Task: estimate the PBEsol on HSE06 geometries result for the (Sn_Hf + In_Hf) complex in m-HfO2 (charge 0, spin 1/2, about C1 symmetry, nucleus: Sn with 7 O at 2.03 to 2.44 Å, part of the defect, 5.22 Å from the atom with the most spin) (remark: a lower, rearranged state exists).
Answer: local spin population from Voronoi analysis 0.000 electrons